r2SCAN+rVV10 predicts that CrSb3S8 (space group No. 166) has a theoretical E_gap with SO coupling of 0.00 eV.
r²SCAN gives Y2CoPt4Ga3 intermetallic (space group No. 115) a theoretical E_gap with SO coupling of 0.00 eV.
r²SCAN predicts that Hf2CrCo3 intermetallic (space group No. 166) has a theoretical E_gap with SO coupling of 0.00 eV.
HSE predicts that lanthanum yttrium antimonide (LaY2Sb3) (space group No. 164) has a theoretical E_gap with SO coupling of 0.00 eV.
r²SCAN gives TiTa5Ir2 (space group P-4m2) a theoretical E_gap with SO coupling of 0.00 eV.
r²SCAN predicts that titanium iridium silicide (Ti2Ir5Si) (space group No. 55) has a theoretical E_gap with SO coupling of 0.00 eV.
r²SCAN gives Y2Pt intermetallic (space group No. 62) a theoretical E_gap with SO coupling of 0.00 eV.
r2SCAN+rVV10 predicts that Sc4Bi3Te (space group Cmmm) has a theoretical E_gap with SO coupling of 0.00 eV.
HSE gives Ba3Y4Te8 (space group C2/m) a theoretical E_gap with SO coupling of 0.00 eV.
r²SCAN gives MgPtZn3 intermetallic (space group No. 11) a theoretical E_gap with SO coupling of 0.00 eV.
r²SCAN predicts that calcium yttrium platinum phosphide (CaYPt2P2) (space group No. 164) has a theoretical E_gap with SO coupling of 0.00 eV.
r2SCAN+rVV10 gives Ta2NbSe4S2 (space group No. 156) a theoretical E_gap with SO coupling of 0.00 eV.